Relaxed structures from a DFT study of these cases, among others:
- the reaction N(surface) + H2O(g) + 1/2 H2(g) → O(surface) + NH3(g) on initially bare TiN(100), after replacing 1.4 N per nm² by O
- the reaction N(surface) + 1/2 O2(g) → O(surface) + 1/2 N2(g) on initially bare TiN(100), after replacing 1.4 N per nm² by O
- the removal of one surface atom as Ti(g) on initially bare TiN(100), after replacing 1.4 N per nm² by O
- the removal of one surface atom as NO(g) on initially bare TiN(100), after replacing 1.4 N per nm² by O
- the removal of one surface atom as Ti(g) on bare TiN(100)
- the reaction N(surface) + H2O(g) + 1/2 H2(g) → O(surface) + NH3(g) on initially bare TiN(100), after replacing 2.8 N per nm² by O
- the reaction N(surface) + 1/2 O2(g) → O(surface) + 1/2 N2(g) on initially bare TiN(100), after replacing 2.8 N per nm² by O
- the removal of one surface atom as Ti(g) on initially bare TiN(100), after replacing 2.8 N per nm² by O

They can include metastable forms and reference structures, such as a clean host or a free molecule. Learned potentials proposed many of the starting structures, and made any amorphous part.

The surface at one coverage (N31OTi32), relaxed in r2SCAN+rVV10 with the first 32 atoms held:
64
Lattice="8.4487 0 0 0 8.4487 0 0 0 26" pbc="T T F"
N 0 0 2
Ti 2.112 0 2
N 4.224 0 2
Ti 6.337 0 2
Ti 0 2.112 2
N 2.112 2.112 2
Ti 4.224 2.112 2
N 6.337 2.112 2
N 0 4.224 2
Ti 2.112 4.224 2
N 4.224 4.224 2
Ti 6.337 4.224 2
Ti 0 6.337 2
N 2.112 6.337 2
Ti 4.224 6.337 2
N 6.337 6.337 2
Ti 0 0 4.112
N 2.112 0 4.112
Ti 4.224 0 4.112
N 6.337 0 4.112
N 0 2.112 4.112
Ti 2.112 2.112 4.112
N 4.224 2.112 4.112
Ti 6.337 2.112 4.112
Ti 0 4.224 4.112
N 2.112 4.224 4.112
Ti 4.224 4.224 4.112
N 6.337 4.224 4.112
N 0 6.337 4.112
Ti 2.112 6.337 4.112
N 4.224 6.337 4.112
Ti 6.337 6.337 4.112
Ti 2.112 0 6.226
N 4.226 0 6.24
Ti 6.337 0 6.173
N 8.447 0 6.24
N 2.112 2.117 6.235
Ti 4.235 2.102 6.224
N 6.337 2.111 6.24
Ti 8.438 2.102 6.223
N 0.005 4.225 6.235
Ti 2.112 4.225 6.202
N 4.22 4.225 6.235
Ti 6.337 4.225 6.226
N 2.112 6.332 6.235
Ti 4.236 6.348 6.224
N 6.337 6.339 6.24
Ti 8.438 6.348 6.224
Ti 0.103 0 8.23
Ti 4.122 0 8.23
Ti 2.112 2.14 8.228
Ti 6.337 2.215 8.23
Ti 0.028 4.225 8.228
Ti 4.197 4.225 8.228
Ti 6.337 6.234 8.23
Ti 2.112 6.309 8.228
O 6.337 0 8.338
N 2.112 0 8.403
N 4.242 2.095 8.401
N 8.432 2.095 8.401
N 2.112 4.225 8.395
N 6.337 4.225 8.403
N 4.242 6.354 8.4
N 8.432 6.354 8.4

The surface at one coverage (N30O2Ti32), relaxed in r2SCAN+rVV10 with the first 32 atoms held:
64
Lattice="8.4487 0 0 0 8.4487 0 0 0 26" pbc="T T F"
N 0 0 2
Ti 2.112 0 2
N 4.224 0 2
Ti 6.337 0 2
Ti 0 2.112 2
N 2.112 2.112 2
Ti 4.224 2.112 2
N 6.337 2.112 2
N 0 4.224 2
Ti 2.112 4.224 2
N 4.224 4.224 2
Ti 6.337 4.224 2
Ti 0 6.337 2
N 2.112 6.337 2
Ti 4.224 6.337 2
N 6.337 6.337 2
Ti 0 0 4.112
N 2.112 0 4.112
Ti 4.224 0 4.112
N 6.337 0 4.112
N 0 2.112 4.112
Ti 2.112 2.112 4.112
N 4.224 2.112 4.112
Ti 6.337 2.112 4.112
Ti 0 4.224 4.112
N 2.112 4.224 4.112
Ti 4.224 4.224 4.112
N 6.337 4.224 4.112
N 0 6.337 4.112
Ti 2.112 6.337 4.112
N 4.224 6.337 4.112
Ti 6.337 6.337 4.112
N 0 0.001 6.242
Ti 2.11 0.005 6.235
N 4.231 0 6.238
Ti 6.344 0.008 6.173
N 2.106 2.114 6.238
Ti 4.227 2.108 6.235
N 6.337 2.112 6.242
Ti 8.441 2.105 6.173
N 0.001 4.219 6.238
Ti 2.104 4.216 6.21
N 4.22 4.23 6.229
Ti 6.342 4.223 6.235
N 2.117 6.332 6.229
Ti 4.233 6.345 6.21
N 6.336 6.343 6.238
Ti 8.444 6.339 6.235
Ti 2.207 2.133 8.229
Ti 6.239 2.21 8.227
Ti 4.206 4.243 8.228
Ti 0.021 4.319 8.229
Ti 6.316 6.242 8.229
Ti 2.131 6.318 8.228
Ti 0.098 8.352 8.227
Ti 4.13 8.429 8.229
N 2.105 0.009 8.42
O 6.368 0.031 8.361
N 4.232 2.104 8.42
O 8.418 2.082 8.361
N 2.096 4.208 8.408
N 6.345 4.217 8.42
N 8.44 6.345 8.42
N 4.241 6.354 8.408

The surface at one coverage (N28O4Ti32), relaxed in r2SCAN+rVV10 with the first 32 atoms held:
64
Lattice="8.4487 0 0 0 8.4487 0 0 0 26" pbc="T T F"
N 0 0 2
Ti 2.112 0 2
N 4.224 0 2
Ti 6.337 0 2
Ti 0 2.112 2
N 2.112 2.112 2
Ti 4.224 2.112 2
N 6.337 2.112 2
N 0 4.224 2
Ti 2.112 4.224 2
N 4.224 4.224 2
Ti 6.337 4.224 2
Ti 0 6.337 2
N 2.112 6.337 2
Ti 4.224 6.337 2
N 6.337 6.337 2
Ti 0 0 4.112
N 2.112 0 4.112
Ti 4.224 0 4.112
N 6.337 0 4.112
N 0 2.112 4.112
Ti 2.112 2.112 4.112
N 4.224 2.112 4.112
Ti 6.337 2.112 4.112
Ti 0 4.224 4.112
N 2.112 4.224 4.112
Ti 4.224 4.224 4.112
N 6.337 4.224 4.112
N 0 6.337 4.112
Ti 2.112 6.337 4.112
N 4.224 6.337 4.112
Ti 6.337 6.337 4.112
Ti 2.112 0.001 6.159
N 4.218 0.007 6.238
N 2.119 2.106 6.238
Ti 4.224 2.113 6.159
N 6.33 2.119 6.238
N 4.231 4.218 6.238
Ti 6.337 4.225 6.159
N 8.442 4.231 6.238
Ti 0 6.337 6.159
N 2.106 6.344 6.238
N 6.343 6.331 6.238
N 0.007 8.443 6.238
Ti 6.337 0.001 6.254
Ti 0 2.113 6.254
Ti 2.112 4.225 6.254
Ti 4.224 6.337 6.254
Ti 8.371 0.078 8.229
Ti 6.414 2.035 8.229
Ti 2.034 2.191 8.229
Ti 0.078 4.147 8.229
Ti 4.147 4.303 8.229
Ti 2.19 6.259 8.229
Ti 6.259 6.415 8.229
Ti 4.302 8.371 8.229
O 2.112 0.001 8.384
O 4.224 2.113 8.384
O 6.337 4.225 8.384
O 0 6.337 8.384
N 6.337 0.001 8.459
N 0 2.113 8.459
N 2.112 4.225 8.459
N 4.224 6.337 8.459

The surface at one coverage (N26O6Ti32), relaxed in r2SCAN+rVV10 with the first 32 atoms held:
64
Lattice="8.4487 0 0 0 8.4487 0 0 0 26" pbc="T T F"
N 0 0 2
Ti 2.112 0 2
N 4.224 0 2
Ti 6.337 0 2
Ti 0 2.112 2
N 2.112 2.112 2
Ti 4.224 2.112 2
N 6.337 2.112 2
N 0 4.224 2
Ti 2.112 4.224 2
N 4.224 4.224 2
Ti 6.337 4.224 2
Ti 0 6.337 2
N 2.112 6.337 2
Ti 4.224 6.337 2
N 6.337 6.337 2
Ti 0 0 4.112
N 2.112 0 4.112
Ti 4.224 0 4.112
N 6.337 0 4.112
N 0 2.112 4.112
Ti 2.112 2.112 4.112
N 4.224 2.112 4.112
Ti 6.337 2.112 4.112
Ti 0 4.224 4.112
N 2.112 4.224 4.112
Ti 4.224 4.224 4.112
N 6.337 4.224 4.112
N 0 6.337 4.112
Ti 2.112 6.337 4.112
N 4.224 6.337 4.112
Ti 6.337 6.337 4.112
N 4.235 0 6.238
Ti 6.337 0 6.151
N 8.439 0 6.238
Ti 0 2.112 6.173
N 2.112 2.122 6.238
Ti 4.224 2.112 6.173
N 6.336 2.102 6.238
N 0.01 4.224 6.238
Ti 2.112 4.224 6.151
N 4.215 4.224 6.238
Ti 0 6.336 6.173
N 2.112 6.326 6.238
Ti 4.224 6.336 6.173
N 6.336 6.346 6.238
Ti 2.112 0 6.321
Ti 6.337 4.224 6.321
Ti 0.122 0 8.226
Ti 4.102 0 8.226
Ti 2.112 1.99 8.226
Ti 6.337 2.234 8.226
Ti 4.347 4.224 8.226
Ti 8.326 4.224 8.226
Ti 6.336 6.214 8.226
Ti 2.112 6.459 8.226
O 6.336 0 8.366
O 0 2.112 8.415
O 4.224 2.112 8.415
O 2.112 4.224 8.366
O 0 6.336 8.415
O 4.224 6.336 8.415
N 2.112 0 8.57
N 6.337 4.224 8.57

The surface at one coverage (N24O8Ti32), relaxed in r2SCAN+rVV10 with the first 32 atoms held:
64
Lattice="8.4487 0 0 0 8.4487 0 0 0 26" pbc="T T F"
N 0 0 2
Ti 2.112 0 2
N 4.224 0 2
Ti 6.337 0 2
Ti 0 2.112 2
N 2.112 2.112 2
Ti 4.224 2.112 2
N 6.337 2.112 2
N 0 4.224 2
Ti 2.112 4.224 2
N 4.224 4.224 2
Ti 6.337 4.224 2
Ti 0 6.337 2
N 2.112 6.337 2
Ti 4.224 6.337 2
N 6.337 6.337 2
Ti 0 0 4.112
N 2.112 0 4.112
Ti 4.224 0 4.112
N 6.337 0 4.112
N 0 2.112 4.112
Ti 2.112 2.112 4.112
N 4.224 2.112 4.112
Ti 6.337 2.112 4.112
Ti 0 4.224 4.112
N 2.112 4.224 4.112
Ti 4.224 4.224 4.112
N 6.337 4.224 4.112
N 0 6.337 4.112
Ti 2.112 6.337 4.112
N 4.224 6.337 4.112
Ti 6.337 6.337 4.112
N 4.224 0.011 6.237
Ti 4.224 2.028 6.164
N 2.128 2.121 6.241
N 6.32 2.121 6.241
N 0 4.237 6.227
Ti 2.034 4.247 6.204
Ti 6.414 4.247 6.204
Ti 0 6.349 6.162
N 2.097 6.336 6.236
N 6.351 6.336 6.236
N 0 8.447 6.246
Ti 2.119 8.437 6.183
Ti 6.33 8.437 6.183
Ti 0 2.106 6.323
O 4.224 4.184 6.259
Ti 4.224 6.391 6.252
Ti 0 0.118 8.232
Ti 2.011 2.124 8.225
Ti 6.438 2.124 8.225
Ti 0 4.133 8.238
Ti 2.314 6.343 8.244
Ti 6.135 6.343 8.244
O 4.224 2.115 8.299
Ti 4.224 4.508 8.29
O 0 6.339 8.328
Ti 4.224 8.25 8.268
O 2.119 0.002 8.435
O 6.33 0.002 8.435
O 2.133 4.239 8.428
O 6.316 4.239 8.428
N 0 2.124 8.562
O 4.224 6.368 9.166
